{"formula": "orthorhombic Si2CN4", "sg": "Aea2, orthorhombic", "case": "substitutional Au on the Si site (Au_Si)", "xc": "HSE06", "remark": "this charge state isn't settled", "minimum Au–N interatomic distance in charge state -1 [angstrom]": 1.99, "off-centre displacement of the Au atom at charge -1 [angstrom]": 0.57, "minimum Au–N interatomic distance in charge state -2 [angstrom]": 2.02, "off-centre displacement of the Au atom at charge -2 [angstrom]": 0.74, "minimum Au–N interatomic distance in charge state -3 [angstrom]": 2.04, "off-centre displacement of the Au atom at charge -3 [angstrom]": 1.10}